Computed values

crystal & space group & system & method & remark & result & lab value \\
\hline
zinc oxide & - & H at the O position, 1 out of 24 & HSE & - & theoretical maximum bandgap in the neighbourhood of the Fermi energy 2.712 eV; theoretical HOMO-LUMO gap 0.000 eV & undoped ZnO (P63mc): band gap = 3.37 eV (300 K) \\
Er2RuAu3Sn2 & P-4m2 & - & GGA-PBEsol & doubtful: the cell and its end members may not have kept one structure & mixing energy relative to ErAu$_2$Sn and ErRu$_2$Sn in the Fm$\bar{3}$m structure 94.98 meV atom⁻¹ & - \\
orthorhombic AlAs$_2$Na$_3$ & No. 72 & neutral Al vacancy defect, 48-site supercell & HISS & doubtful & theoretical maximum bandgap in the neighbourhood of the Fermi energy 0.630 eV; theoretical HOMO-LUMO gap 0.630 eV & - \\
Zr2Ta3Ge4 & P21/c & (100) surface, 13.0 Å film & HSE12 & - & DOS within ~0.2 eV of E$_F$ 0.312 states/eV per atom & - \\